Simulation summary

Within r2SCAN+rVV10, Pt at an interstitial site (Ptᵢ) in 2H-MoSe₂ is found to have a r_min(Pt–Se), charge state q = 0 of 2.31 Å.
Interstitial Pt in MgZn3Se4 [P-43m] (an ordered alloy) was studied in HSE06 hybrid DFT, where its r_min(Pt–Se), charge state q = +2 equals 2.57 Å, its r_min(Pt–Se), charge state q = +1 equals 2.33 Å and its r_min(Pt–Zn), charge state q = 0 equals 2.37 Å.